* tetragonal YCuOSe (space group P4/nmm, no. 129), Zn replacing Cu (Zn_Cu), 1 in 8: SevenNet-l3i5 (machine-learned potential) substitution energy -0.06 eV
* YSc4Ir5 (space group P4/mmm), neutral Y-on-Sc antisite (8-fold site), 40-atom cell: HSE06 calculated gap between filled and empty levels 0.000 eV
* orthorhombic Fe4Co4PtNi (space group Amm2, no. 38), (010)-oriented surface, 7.2 Å film: r2SCAN (remark: doubtful: it includes the strain energy of another functional's geometry) surface energy 2.35 J/m2
* hexagonal Ru6GaGe (space group P-6m2, no. 187): MS-B86bl volume 13.7 Å³/atom
* BaSrPdAg (space group F-43m), Cd substituting for Ag, 1 in 8: r2SCAN lattice constant a 7.796 Å, mean distance from the doped site to its 8 nearest neighbours 3.415 Å, change in volume per atom 0.573 %
* orthorhombic Zr2O (space group Pnnm, no. 58), (110)-oriented surface, 11.4 Å film: HSEsol calculated band gap 0.00 eV
* Fe6GaSi (space group P4/mmm), In substituting for Ga, 1 in 4: SOGGA11 density of states within about 0.4 eV of the Fermi level 1.102 states/eV per atom, spin polarisation near the Fermi level 7.75 %, net spin moment of the cell 39.95 μB, largest spin moment on one atom 2.486 μB
* Sc2GeSe (space group P4/mmm): SevenNet-0 (machine-learned potential) bulk modulus 79 GPa
* orthorhombic HfIrGe (space group Pnma, no. 62), (100)-oriented surface, 6.5 Å film: HSEsol density of states within about 0.2 eV of the Fermi level 0.319 states/eV per atom
* orthorhombic VIn2Ga2 (space group Fmmm, no. 69): PBEsol net moment 0.13 μB/atom
* SrAuAg (space group Pnma): PBEsol energy of formation -0.51 eV/atom
* orthorhombic HfTi2Sb (space group Cmcm, no. 63): PBEsol lowest optical phonon at the zone centre (negative if imaginary) 50.14 cm⁻¹
* monoclinic HfTaSnSe6 (space group Cm, no. 8), 2D sheet, 2 layers: rVV10 (remark: doubtful) work function 5.53 eV
* tetragonal SrRhCoSi2 (space group I-4m2, no. 119), (100)-oriented surface, 8.0 Å film: HISS work function 3.86 eV
* tetragonal W4Ag (space group I4/m, no. 87), Cd replacing Ag (Cd_Ag), 1 in 5: HSE06 substitution energy -0.40 eV
* monoclinic Na2IrO4 (space group C2/m, no. 12): r2SCAN energy of formation -1.26 eV/atom